orthorhombic In2La2BaS7 in Pbam; revPBE; E_form: -1.49 eV/atom